adsorbed layer of CH₃C on Al-terminated NiAl(100), A = 1.0 nm²
functional: r2SCAN+rVV10//rev-vdW-DF2
remark: not checked against measurements; a forced packing, past saturation
ΔE_f per adsorbate at 12.1 nm^-2 vs. CH₄(g) and H₂(g), mean: 3.38 eV

an adlayer of atomic H on Rh(100), 1.16 nm² cell
functional: RPBE//rev-vdW-DF2
average formation energy per adsorbate with respect to H₂ gas, 16.3 adsorbates/nm²: -0.30 eV
average formation energy per adsorbate with respect to H₂ gas, 21.5 adsorbates/nm²: -0.26 eV
average formation energy per adsorbate with respect to H₂ gas, 23.2 adsorbates/nm²: -0.25 eV

adlayer of Cp on Al/Cu-terminated θ-CuAl2(101), A = 1.41 nm²
functional: optB88-vdW//rev-vdW-DF2
remark: not checked against measurements
ΔE_f per adsorbate at 0.7 nm^-2 vs. CH₄(g) and H₂(g), mean: 5.15 eV
ΔE_f per adsorbate at 1.4 nm^-2 vs. CH₄(g) and H₂(g), mean: 5.17 eV
ΔE_f per adsorbate at 2.1 nm^-2 vs. CH₄(g) and H₂(g), mean: 5.22 eV
ΔE_f per adsorbate at 2.8 nm^-2 vs. CH₄(g) and H₂(g), mean: 5.24 eV
ΔE_f per adsorbate at 3.6 nm^-2 vs. CH₄(g) and H₂(g), mean: 5.39 eV
ΔE_f per adsorbate at 4.3 nm^-2 vs. CH₄(g) and H₂(g), mean: 5.48 eV

an adlayer of atomic Cl on Al/Cu-terminated η2-CuAl(001) (axes b < c < a), 1.23 nm² cell
functional: rev-vdW-DF2
remark: not checked against measurements
average formation energy per adsorbate with respect to Cl₂ gas, 0.8 adsorbates/nm²: -2.64 eV
average formation energy per adsorbate with respect to Cl₂ gas, 4.1 adsorbates/nm²: -2.50 eV
average formation energy per adsorbate with respect to Cl₂ gas, 5.7 adsorbates/nm²: -2.37 eV

adlayer of NiCp on Ni/Si-terminated NiSi(010) (axes b < a < c), A = 1.73 nm²
functional: rev-vdW-DF2
remark: not checked against measurements
mean reaction energy per adsorbate for forming the adlayer from Ni(s), CH₄(g) and H₂(g), at 0.6 nm⁻²: 3.86 eV
mean reaction energy per adsorbate for forming the adlayer from Ni(s), CH₄(g) and H₂(g), at 1.2 nm⁻²: 4.19 eV
mean reaction energy per adsorbate for forming the adlayer from Ni(s), CH₄(g) and H₂(g), at 1.7 nm⁻²: 4.27 eV
mean reaction energy per adsorbate for forming the adlayer from Ni(s), CH₄(g) and H₂(g), at 2.3 nm⁻²: 4.32 eV
mean reaction energy per adsorbate for forming the adlayer from Ni(s), CH₄(g) and H₂(g), at 2.9 nm⁻²: 4.42 eV
mean reaction energy per adsorbate for forming the adlayer from Ni(s), CH₄(g) and H₂(g), at 3.5 nm⁻²: 4.55 eV

layer of C adatoms on the Al-terminated (101̄1) surface of Ni₂Al₃, A = 1.21 nm²
functional: optB88-vdW//rev-vdW-DF2
remark: not checked against measurements
ΔE_f per adsorbate at 0.8 nm^-2 vs. CH₄(g) and H₂(g), mean: 0.99 eV
ΔE_f per adsorbate at 4.1 nm^-2 vs. CH₄(g) and H₂(g), mean: 1.42 eV

SiCl overlayer on Ti₅Si₃(0001) with both Si and Ti exposed, A = 1.44 nm²
functional: RPBE//rev-vdW-DF2
remark: not checked against measurements; the program warned about an electronic state
E_f/adsorbate (mean) at 0.7 per nm², gas references SiH₄, HCl and H₂: -1.07 eV
E_f/adsorbate (mean) at 2.1 per nm², gas references SiH₄, HCl and H₂: -1.09 eV
E_f/adsorbate (mean) at 11.1 per nm², gas references SiH₄, HCl and H₂: -0.38 eV